- Pt8Sn (space group I4/mmm), (1 1 0) facet, 11.8 Å thick: PBEsol work function φ 5.6 eV
- Sc2SeS (space group R3m), (11-20) surface, 9.1 Å film: r2SCAN work function φ 3.2 eV
- LaY4Al2, (11-20) film, about 8 Å thick (on the ordered crystal's own axes), with In for the outermost Al: r2SCAN work function φ 3.4 eV
- Ta2MoO6 (space group P42/mnm), (0 0 1) facet, 17.0 Å thick: r²SCAN+rVV10 work function φ 3.6 eV
- Fe4Pt (space group I4/m), (1 1 0) facet, 4.6 Å thick: HSE06 work function φ 3.6 eV
- MgAg2Cu (space group I4/mmm), (1 0 0) facet, 6.0 Å thick: PBEsol work function φ 4.2 eV
- FeSn (iron monostannide), film, in (10-11) orientation,, thickness ≈ 8 Å, Ge substituted for the outermost Sn: PBEsol work function φ 4.7 eV
- V7Fe6 (space group R-3m), (10-11) facet, 4.0 Å thick: r2SCAN (remark: doubtful) work function φ 4.0 eV